Simulation summary

Compound	Symmetry	System	Method	Cell volume per atom [Å3/atom]
KLaO6Ru2	P4/mmm	[001] axis strained uniaxially by +1.2%	SevenNet-0 (machine-learned potential)	12.6